Simulation summary

Compound & Symmetry & Case & Theory & Computed electronic band gap [eV] \\
\hline
Ag$_{2}$O$_{6}$PV & #12 & +2% (100) biaxial strain & HSE06 & 3.40 \\